r2SCAN run on Sc3PbC [Pm-3m] finished: electrical resistivity of a square nanowire 8 nm wide at 300 K (r2SCAN) = 56.5 uOhm cm